At the DFT-r2SCAN level, F6Fr2KY in Fm-3m, no. 225 shows a distance to the convex hull of 0.0 meV per atom, a theoretical density of 5.32 g/cm3 and a ΔEf with SOC of -3.571 eV atom⁻¹.

At the DFT-r2SCAN level, NO2Ti6 in P-31m, no. 162 shows an optical dielectric constant (real part, 633 nm) of 3.3 and an imaginary part of the dielectric function at 633 nm of 22.

According to DFT-r2SCAN, Cd2RhSr in Cmcm, no. 63 has a DOS at EF of 0.47 per eV per atom.

At the r2SCAN+U level, CoO6SrTe in C2, no. 5 shows a single-crystal elastic constant C46 of -18.4 GPa.

According to r2SCAN+rVV10, K3Sm2DyS6 in C2/m has an energy separation between the two highest valence bands of 0.00 eV.

According to DFT-HSE06, K3Nd2Se6Tm in C2/m, no. 12 (remark: 4f levels left out) has a calculated min. direct gap of 3.12 eV.

At the DFT-r2SCAN level, Rh8Zn in I4/mmm, no. 139 shows a bandwidth of hyperbolic dispersion of 0.00 eV and an average interband dielectric loss factor ε″ over the 800–2500 nm band of 98.

At the DFT-r2SCAN level, Sc2IrSn in P4/mmm shows a Sc-site Vzz of -0.18 ×10²¹ V/m², a Sc quadrupolar asymmetry parameter ηQ of 0.00, an absolute value of the nuclear quadrupole coupling constant of scandium of 0.971 MHz, a highest NQR transition frequency for Sc of 0.208 MHz, a Sn-site Vzz of -18.0 ×10²¹ V/m² and a Sn quadrupolar asymmetry parameter ηQ of 0.00.